[optB88-vdW//r2SCAN+rVV10] bare Ru(0001) slab, reaction Hf(MeCp)2Me(OMe) → C14H19HfO* + H* (by C-H scission; Hf(MeCp)2Me(OMe) = methoxo(methyl)bis(methylcyclopentadienyl)hafnium) at a full inhibitor layer of bis(dimethylamino)dimethylsilane (bound by SiMe2(NMe2)2 → SiC6H17N2* + ½ H2; 1.9 per nm²), A = 1.57 nm² per cell (remark: not checked against measurements; the inhibitors move aside, over an unknown barrier): transition-state energy (relative to the separated reactants) = 0.73 eV, activation barrier (from the adsorbed state) = 1.74 eV, shift of the transition-state energy by the inhibitor (inhibited less uninhibited surface, each at its best site) = 2.31 eV, reaction energy (from the separated reactants to the adsorbed products) = 0.09 eV
[rev-vdW-DF2] EtOH adsorbed on bare θ-TaN(0001), ending in Ta, coverage 1.12 per nm², reacted: split into C2H5O (on Ta) and H (on Ta), 1 O-H bond opened (remark: the same calculation in r2SCAN+rVV10 missed its lab check; the surface is metastable, as it has a lower form; other products may be lower): reactive adsorption energy from the gas (negative if exothermic) = -3.57 eV
[r2SCAN+rVV10] bare amorphous InGaZnO4, Si atom (in H8NSi3; bonded to 3 H and N; Si-N 1.77 Å) of reacted trisilylamine (split into H8NSi3 (on O and Zn) and H (on Ga)), coverage 0.86 per nm² (remark: one small patch, and a learned potential made the glass; other products may be lower): shortest bond length Si-H = 1.48 Å, longest bond length Si-H = 1.49 Å, height above the adsorbate-free surface's top heavy atom = 0.9 Å
[harmonic transition-state theory on rev-vdW-DF2] loss of one H atom from adsorbed CH2C(C)CH to the Mo(111) surface, leaving CHC(C)CH* and H* (remark: this method missed its lab check on barriers): log10 of the forward rate constant in s⁻¹ (200 °C) = 5.9, log10 of the forward rate constant in s⁻¹ (300 °C) = 7.2, log10 of the forward rate constant in s⁻¹ (400 °C) = 8.0, log10 of the backward rate constant in s⁻¹ (300 °C, per site at unit coverages) = 4.5
[rev-vdW-DF2] the reaction WH2Cp2* → WHCp2* + H* on W(110) (remark: this method missed its lab check; the barrier may be far too high, as the path may not begin at the reactant's lowest pose; it probably has a faster way to split): activation barrier from the adsorbed reactant = 0.50 eV, energy of the transition state relative to the gas-phase reactant = -4.52 eV
[LDA on r2SCAN+rVV10 geometries] substrate-free ZrO2 film with a thickness of 6 cation layers, cut parallel to the (100) plane of the polar Pca21 crystal, polar axis c, 1×2 cell, bare, doped with 1 Ge for Zr per 51 Å² cell, dopants in the second cation layer (remark: the same calculation in r2SCAN+rVV10 missed its lab check; includes the doped film's leaving its phase; includes the doped film's leaving its phase with the dopants in the middle): segregation energy from the film's middle (negative if favorable) = -0.020 eV per Ge
[LAK + Landauer transport] Σ17 (334)[1-10] symmetric tilt grain boundary in CsCl-type NiAl (remark: the same calculation in r2SCAN missed its lab check on pure metals' clean boundaries): specific resistance = 0.630 fΩ m², mean electron reflection probability = 40.3 %, Landauer conductance per area = 0.6397 ×10¹⁵ S/m²
[HSE] w-Al0.83Sc0.17N with mutually compensating cation and nitrogen vacancies (2.08% and 2.08% of the respective sublattices), no applied stress, one SQS realization with cell contents Al39Sc8N47 (remark: the same calculation in r2SCAN+rVV10 missed its lab check): optical permittivity perpendicular to c = 4.48, optical permittivity along c = 4.67
[HSE06-D3(BJ)//r2SCAN+rVV10] uncovered (10-10) surface of beta-phase Si3N4, etch step *NH + HBr(g) → Br (on 1 Si) + *NH-H (HBr splitting its H-Br bond; once the site has reacted with 1 HBr), simulation cell of 1.32 nm² (remark: not checked against measurements): adsorption energy before reaction (negative if bound) = -0.54 eV
[r²SCAN] amorphous oxide with a metal composition of In:Ga:Zn = 3:1:2, O atom (bonded to 3 In and 1 Zn; 3.22 Å from the defect) at interstitial H (charge -1; as a hydroxyl; nearest metals Zn at 2.4 Å, Zn at 2.4 Å, Zn at 2.6 Å, In at 2.6 Å and In at 2.7 Å) (remark: such values missed their lab check; a learned potential made the glass; it may ionize in a larger cell; metals trap two of the electrons, and in HSE06 such forms are almost never as stable as charge +1): quadrupole coupling C_Q of ¹⁷O = 2.15 MHz, field-gradient asymmetry η = 0.38
[r2SCAN+rVV10] GeAsSe [Pnna], point defect B(Se): distance from the B atom to its nearest neighbour, Ge (charge -2) = 2.02 Å, displacement of the B atom from the lattice site (charge -2) = 0.97 Å, distance from the B atom to its nearest neighbour, Ge (charge -3) = 2.11 Å, displacement of the B atom from the lattice site (charge -3) = 0.80 Å
[PBE0-D3(BJ)//ωB97X-D3(BJ)] the gas-phase dissociative ionization e⁻ + Mo(MeCp)(CO)2 → Mo(MeCp)(CO) + CO⁺ + 2 e⁻ (remark: not checked against measurements; a ground state's spin is unsure): thermochemical threshold energy at 0 K = 16.20 eV
[RPBE ΔSCF on r2SCAN+rVV10 geometries] clean (001)-oriented C54 TiSi2 surface, surface Ti atom (bonded to H and 8 Si, and to C and In of the adsorbate; level with the adsorbate-free surface's top heavy atom) beside reacted InMe3 (split into C2H6In (on Si and Ti) and CH3 (on Si)), coverage 0.64 × 10¹⁴ cm⁻² (remark: its lab check passed, but had no case like this; the thin slab distorts; the surface is metastable, as it has a lower form; other products may be lower): core-level Ti 2p3/2 binding-energy shift (relative to the substrate's own line) = 0.63 eV
[optB88-vdW//rev-vdW-DF2] the reaction CH3C(C)(CH3)NH2* → CH3C(C)(CH2)NH2* + H* on Co(0001) (remark: not checked against measurements): reaction energy (each species adsorbed separately) = 0.44 eV
[HSE] C-type Y2O3, point defect V(Y), charge 0, spin 1/2, on the Y site with 6 O at a mean 2.28 Å, about C2 symmetry, nucleus: O with 1 O at 1.32 Å and 2 Y at 2.57 to 2.61 Å, with the most spin, mean of 2 alike: principal ¹⁷O hyperfine value (smallest in size) = 35.7 MHz, principal ¹⁷O hyperfine value (middle in size) = 39.0 MHz, principal ¹⁷O hyperfine value (largest in size) = -215 MHz, core-polarization part of the isotropic ¹⁷O hyperfine coupling = 69.3 MHz
[dielectric-dependent r2SCAN hybrid on r2SCAN geometries] Ge [Fd-3m], substitutional Zn on the Ge site at the 90° Shockley partial dislocation, Burgers vector 1/6⟨112⟩, line along ⟨110⟩, glide plane (111), core structure: glide set, with the double-period reconstruction, one defect per 16.1 Å of line (remark: the same calculation in r2SCAN missed its lab check in Si; an electronic state is unsure): binding energy to the dislocation (positive if they attract, charge -2) = 0.52 eV